tetragonal Ti₄ZrN₄ (I4/m, #87), (001) biaxial strain, ε = -4.5% / r²SCAN / lowest zone-centre optic mode frequency (negative when imaginary): 212.3 cm-1
hexagonal Ti₄InGeC₂ (P-6m2, #187) / SCAN / ΔEf: -0.89 eV atom⁻¹
monoclinic CdHg₃SSeTe₂ (Cm, #8) / HSE / average volume per atom: 31.2 A^3/atom
GaSiSb (P-3m1) / r²SCAN / ΔEf: -0.01 eV atom⁻¹